First-principles data

β-Si₃N₄, Feᵢ defect, q = +1, S = 3/2, n_def = 1×10²⁰ cm⁻³, without phonon–carrier scattering, orientational average
functional: r2SCAN + T-matrix and Boltzmann transport
remark: this method missed its lab check on dopants that give free carriers; the defect's scattering is probably a little low; leaves out scattering by the defect's spin or reorientation; this method makes the pure crystal's conductivity far too high
additional thermal resistivity at 300 K: 2.0 m K/kW